Computed values

## amorphous In-Ga-Zn-O (In:Ga:Zn = 4:1:1), O atom (bonded to 3 In and 1 Zn; 3.71 Å from the defect) at an O vacancy holding two H (charge +2; as one H on metal and a hydroxyl; the missing O was bonded to 3 In and 1 Zn; nearest metals In at 2.1 Å, In at 2.3 Å, Zn at 2.3 Å, In at 2.6 Å and Ga at 3.3 Å)
LAK on r2SCAN geometries results
remark: such values missed their lab check; a learned potential made the glass; the sign means little, as η is near 1
¹⁷O quadrupolar coupling constant C_Q: -2.06 MHz

## amorphous In-Ga mixed oxide with a molar In-to-Ga ratio of 1:2, H atom (neighbours In at 1.77 Å (which has 5 O); nearest O at 2.38 and 2.50 Å) at interstitial H (charge -1; as H on metal; nearest metals In at 1.8 Å, Ga at 2.3 Å, Ga at 2.5 Å, In at 3.0 Å and In at 3.1 Å)
r2SCAN results
remark: such values missed their lab check, which had only other elements; a learned potential made the glass; usually not the lowest form at this charge
nuclear quadrupole coupling constant C_Q of ²H: 0.056 MHz
EFG asymmetry parameter η: 0.04

## amorphous In-Ga mixed oxide with a molar In-to-Ga ratio of 3:1, O atom (bonded to 2 In and 1 Ga; 3.64 Å from the defect) at an O vacancy (charge +2; the missing O was bonded to 2 In and 1 Ga; nearest metals Ga at 2.1 Å, In at 2.5 Å, In at 2.7 Å, In at 3.1 Å and In at 3.2 Å)
HSE06 on r2SCAN geometries results
remark: such values missed their lab check; a learned potential made the glass
¹⁷O quadrupolar coupling constant C_Q: 6.17 MHz

## the reaction Al(CH3)2(Cp)* → Al(CH3)2* + (Cp)* on Al/Cu-terminated θ-CuAl2(101)
r2SCAN+rVV10//rev-vdW-DF2 results
remark: this method puts whole depositions too far uphill
ΔE_rxn (species adsorbed separately): -0.12 eV

## clean monoclinic HfO2(-111) surface, one impact of a neutral 25 eV Ar atom, incident 55° off normal, on a line 1.80 Å from Hf 1.2 Å below the top and 1.58 Å from O 0.4 Å below the top, slab at 0 K, at peak force on the projectile
PBEsol on r2SCAN geometries results
remark: not checked against measurements; one trajectory, not a mean
PE vs. resting slab + distant projectile: 9.02 eV

## quartz (SiO2) (P3221, trigonal), As–Al complex (As(Si)–Al(Si)), M_tot = 1 μ_B at q = +1, M_tot = 0 μ_B at q = 0
HISS results
remark: such values missed their lab check
ΔE_rel at q = +1, initial geometry q = 0: 1.21 eV
S (q = +1, from the q = 0 geometry): 23
effective phonon energy ħΩ in charge state +1, along the +1/0 configuration coordinate: 44 meV
ΔE_rel at q = 0, initial geometry q = +1: 1.76 eV
S (q = 0, from the q = +1 geometry): 28
effective phonon energy ħΩ in charge state 0, along the +1/0 configuration coordinate: 55 meV

## amorphous Ga-Zn mixed oxide with a molar Ga-to-Zn ratio of 1:1, O atom (neighbours Ga at 1.75 Å (which has 3 O), Zn at 1.89 Å (4 O), Zn at 1.91 Å (4 O); 3.47 Å from the defect) at an O vacancy (charge +2; the missing O was bonded to 2 Ga and 1 Zn; nearest metals Zn at 2.0 Å, Ga at 2.2 Å, Ga at 2.9 Å, Zn at 3.3 Å and Ga at 3.5 Å)
r2SCAN ΔSCF results
remark: not checked against measurements; a learned potential made the glass; without the cell's charged background, about 0.2 eV higher per unit of positive charge
XPS chemical shift ΔE_b of the O 1s level relative to its mean in the defect-free film: 0.90 eV

## amorphous In-Ga-Zn-O (In:Ga:Zn = 2:1:3), In atom (neighbours O at 2.08, 2.10, 2.15, 2.23, 2.25 and 2.43 Å; nearest metal Zn at 2.83 Å; 2.58 Å from the defect) at interstitial H (charge +1; as a hydroxyl; nearest metals In at 2.6 Å, Ga at 2.6 Å, In at 2.7 Å, In at 3.1 Å and In at 3.2 Å)
LAK on r2SCAN geometries results
remark: such values missed their lab check, which had only other elements; a learned potential made the glass; includes a lasting rearrangement of the glass
¹¹⁵In C_Q: 251 MHz
EFG asymmetry parameter η: 0.59